Crystal & System & Theory & Remark & Initial-state O 1s binding-energy shift (relative to its element's mean in the defect-free film) [eV] & Initial-state O 1s binding-energy shift (relative to the same atom without the defect) [eV] \\
\hline
InGaZnO4 (amorphous) & O atom (bonded to 3 In and 1 Zn; 3.87 Å from the defect) at interstitial H (charge -1; as H on metal; nearest metals Zn at 1.7 Å, In at 1.8 Å, Zn at 2.8 Å, In at 2.8 Å and Ga at 2.9 Å) & r2SCAN meta-GGA & not checked against measurements; a learned potential made the glass; usually not the lowest form at this charge; without the cell's charged background, about 0.2 eV higher per unit of positive charge; with the core hole its sign may differ & -0.23 & 0.09 \\